Simulation summary

the (1 1 0) Sc3Ru2Au surface (P4/mmm, #123) (9.2 Å film) was studied in hybrid DFT (HSE06) (remark: doubtful: it includes the strain energy of another functional's geometry), where its γ_surf equals 1.90 J/m².
A neutral O interstitial in MgSnO2 (Aem2) (32-atom cell, from the pure elements) was studied in rVV10, where its E_f equals -0.82 eV.
Rhodium incorporated on the nickel sublattice (next to 7 Al, 1 Cu and 6 Ni) in Ni6CuAl5 (C2/m, #12) (1 in 12) was studied in TM, where its DOS within ~0.4 eV of EF equals 0.528 states/eV per atom.
Within MEAM (force field), Co4Cu (I4/m, #87) is found to have a lowest Γ-point phonon frequency excluding acoustic modes (imaginary reported as negative) of 177.1 cm^-1.
Within EAM (force field), the (100) surface of Ta3WMo2 (Cmmm) (9.2 Å film) is found to have a γ_surf of 2.19 J/m².
Within OFR2, LaAg3Al (I4mm, #107) (remark: doubtful: it includes the strain energy of another functional's geometry) is found to have an E_f of -0.24 eV atom⁻¹.
Tin incorporated on the arsenic sublattice in Ba2As (I4/mmm, #139) (1 in 10) was studied in hybrid DFT (HSE06), where its DOS within ~0.4 eV of EF equals 0.384 states/eV per atom.
Within DFT-PBEsol, the (0 1 0) Al2Cu surface (P2_1/m, #11) (7.0 Å film) is found to have a γ_surf of 1.17 J/m².